We ran PBEsol on Hf2MnSe4 (space group C2/m) and found that its DOS near EF (about ±0.2 eV) is 0.376 states/eV per atom, its DOS spin polarization near EF is -7.24 % and its maximum spin magnetic moment on a single atom is 3.661 Bohr magnetons.

When Tl4IrS4 (space group C2/m) is calculated with vdW-DF-cx, the DOS near EF (about ±0.2 eV) is 0.468 states/eV per atom.

When Ba2OsCoO6 (space group Fm-3m) is calculated with PBEsol+SOC (remark: not the ground state), the DOS near EF (about ±0.2 eV) is 0.801 states/eV per atom, the maximum spin magnetic moment on a single atom is 2.576 Bohr magnetons and the maximum absolute local orbital moment is 0.217 Bohr magnetons.

When Ta3WS6 (space group R3) (+0.8% uniaxial strain parallel to [11-20]) is calculated with HSE06, the DOS near EF (about ±0.2 eV) is 0.413 states/eV per atom.

We ran MN12-L on BaMoBiO6 (space group P312) and found that its DOS near EF (about ±0.2 eV) is 0.288 states/eV per atom.

We ran PBEsol on Pd2CdIn5 (space group Amm2) (pressurized to 3 GPa) and found that its DOS near EF (about ±0.2 eV) is 0.296 states/eV per atom.

We ran optB88-vdW on Ru4Ga (space group I4/m) and found that its DOS near EF (about ±0.2 eV) is 1.218 states/eV per atom.

When La2TaPt4Si3 (space group P-4m2) (in the Ca2TaPt4Si3 lattice) is calculated with r2SCAN, the DOS near EF (about ±0.2 eV) is 0.573 states/eV per atom, the G_VRH is 55.41 GPa, the Hill-averaged Young's modulus is 151.8 GPa, the single-crystal elastic constant C11 is 274.9 GPa, the single-crystal elastic constant C12 is 126.0 GPa and the single-crystal elastic constant C13 is 172.2 GPa.

We ran PBEsol+D3(BJ) on In2Pb7 (space group P-31m) (remark: doubtful) and found that its DOS near EF (about ±0.2 eV) is 0.436 states/eV per atom.

We ran PBEsol on MgCoAu2B (space group P4/mmm) (in the MgCoCu2B lattice) and found that its DOS near EF (about ±0.2 eV) is 0.537 states/eV per atom, its DOS spin polarization near EF is -35.64 % and its maximum spin magnetic moment on a single atom is 0.501 Bohr magnetons.

When Cr4BC (space group I422) (+0.8% biaxial strain in the (001) plane) is calculated with AM05, the DOS near EF (about ±0.2 eV) is 0.854 states/eV per atom.

When BaCaMn4Bi4 (space group Pm) is calculated with WC (remark: not the ground state), the DOS near EF (about ±0.2 eV) is 0.670 states/eV per atom, the DOS spin polarization near EF is -11.44 % and the maximum spin magnetic moment on a single atom is 3.458 Bohr magnetons.

When RuRhNi3Al5 (space group P4mm) is calculated with SCAN, the DOS near EF (about ±0.2 eV) is 0.431 states/eV per atom.

When Hf3TiCr2Si4 (space group Amm2) (+2% uniaxial strain parallel to [100]) is calculated with MS1, the DOS near EF (about ±0.2 eV) is 0.469 states/eV per atom.

When Cu5Al4 (space group I4/mmm) (under uniaxial strain of -3% in the [100] direction, other dimensions fixed) is calculated with mBEEF, the DOS near EF (about ±0.2 eV) is 0.292 states/eV per atom.

When Ir2SnPb7 (space group Cm) is calculated with LDA, the DOS near EF (about ±0.2 eV) is 0.436 states/eV per atom.

When scandium monotelluride (space group P63/mmc) ((10-10) plane strained biaxially by +1.5%, remaining dimensions unchanged) is calculated with SCAN+rVV10, the DOS near EF (about ±0.2 eV) is 0.608 states/eV per atom, the ΔE vs. the undeformed cell is 4.320 meV per atom and the average of the two in-plane principal stresses (tension taken as positive) is 2.239 GPa.

When Mg3Lu4Al (space group P4/mmm) (in the Mg3Sc4Al lattice) is calculated with WC, the DOS near EF (about ±0.2 eV) is 0.824 states/eV per atom.

We ran BEEF-vdW on Nb4HgC2As (space group P-6m2) and found that its DOS near EF (about ±0.2 eV) is 0.348 states/eV per atom.

When Ta5WCo4 (space group P4/mmm) is calculated with vdW-DF3-opt1, the DOS near EF (about ±0.2 eV) is 1.052 states/eV per atom.

When TaRh2Al (space group P4/mmm) (-1% uniaxial strain parallel to [110]) is calculated with HSE06, the DOS near EF (about ±0.2 eV) is 0.366 states/eV per atom, the average vF is 7.963 10⁵ m/s, the ΔE vs. the undeformed cell is 1.240 meV per atom and the uniaxial stress σ (positive in tension) is -2.773 GPa.

We ran LDA on MoTiSe3Te (space group Cm) (on the lattice of HfTiSe3Te) and found that its DOS near EF (about ±0.2 eV) is 0.921 states/eV per atom.

When Ta4P5 (space group I4/m) is calculated with PBEsol, the DOS near EF (about ±0.2 eV) is 0.472 states/eV per atom.

We ran r2SCAN on Pt8Cu (space group I4/mmm) (in the Rh8Cu lattice) and found that its DOS near EF (about ±0.2 eV) is 0.969 states/eV per atom, its G_VRH is 122.8 GPa, its Hill-averaged Young's modulus is 335.8 GPa, its single-crystal elastic constant C11 is 611.0 GPa, its single-crystal elastic constant C12 is 289.0 GPa and its single-crystal elastic constant C13 is 368.2 GPa.

We ran GAM on Sc2V2SiGe (space group I4mm) and found that its DOS near EF (about ±0.2 eV) is 1.029 states/eV per atom.

We ran WC on trigonal BaSi2 (space group P-3m1) (-3% uniaxial strain along [1-100]) and found that its DOS near EF (about ±0.2 eV) is 0.316 states/eV per atom, its average vF is 5.724 10⁵ m/s, its ΔE vs. the undeformed cell is 6.254 meV per atom and its uniaxial stress σ (positive in tension) is -2.527 GPa.

When Co5Ni3Ag2 (space group Amm2) is calculated with PBEsol, the DOS near EF (about ±0.2 eV) is 1.161 states/eV per atom, the DOS spin polarization near EF is -73.21 % and the maximum spin magnetic moment on a single atom is 1.767 Bohr magnetons.

We ran PBEsol on BaZnCd6 (space group P4/mmm) and found that its DOS near EF (about ±0.2 eV) is 0.463 states/eV per atom, its G_VRH is 14.96 GPa, its Hill-averaged Young's modulus is 40.57 GPa, its single-crystal elastic constant C11 is 68.67 GPa, its single-crystal elastic constant C12 is 27.25 GPa and its single-crystal elastic constant C13 is 39.16 GPa.

When Re (space group P63/mmc) is calculated with rev-vdW-DF2+SOC, the DOS near EF (about ±0.2 eV) is 0.682 states/eV per atom.

We ran LDA on bcc silver (pressurized to 5 GPa) and found that its DOS near EF (about ±0.2 eV) is 0.263 states/eV per atom and its average vF is 14.19 10⁵ m/s.

When Ba2NbMoO6 (space group Fm-3m) (at 20 GPa) is calculated with LDA (remark: not the ground state; doubtful: the k-mesh, or the interpolation on it, may be too coarse), the DOS near EF (about ±0.2 eV) is 0.309 states/eV per atom.

When BaRuN3 (space group Pmc21) is calculated with TPSS, the DOS near EF (about ±0.2 eV) is 0.243 states/eV per atom.